Simulation summary

## Y4Te3 [R-3m]
PET-OMAD-S (machine-learned potential) results
lowest zone-center optical phonon frequency (negative if imaginary): 55.90 cm⁻¹

## Ti3C2 [R-3m]
r2SCAN+rVV10 results
volume: 12 Å^3/atom

## Cd2Zn2SSe3 [R3m]
DFT (PBEsol) results
θ_D from the mean sound velocity: 225.5 K

## NbNi3Al4 [Pm]
DFT (PBEsol) results
lowest zone-center optical phonon frequency (negative if imaginary): 65.42 cm⁻¹